{"formula": "Sc2(SeO3)2(SeO4)", "sg": "P2_1/c", "case": "C_O defect, at (0.27, 0.72, 0.88) on a 4e lattice site", "xc": "r²SCAN with HSE06 band edges", "transition level ε(-/2-) measured from the VBM [eV]": 3.88, "transition level ε(-/2-) measured down from the CBM [eV]": 1.79}
{"formula": "SrNiSn3", "sg": "I4mm", "case": "dilute limit of Si doping", "xc": "r2SCAN meta-GGA", "remark": "it replaces Sn; with a chemical potential of -0.03 eV for the replaced atom", "ΔH_sol (elemental solute reference) [eV]": 0.23}
{"formula": "(100)-oriented BiCuPdS3 surface", "sg": "P2_12_12_1", "case": "outermost layer Bi, subsurface Cu, a half-occupied layer of S, Bi, 2 Pd, Cu and 6 S, from the bulk band edges", "xc": "HSE06 hybrid DFT", "electron affinity [eV]": 2.72}
{"formula": "PtSnTe", "sg": "Pca2_1", "case": "N_Te defect, growth conditions giving the lowest defect formation energy", "xc": "r²SCAN with HSE06 band edges", "remark": "further charges may be stable", "formation energy ΔEf with the Fermi level at the center of the bandgap [eV]": 5.02}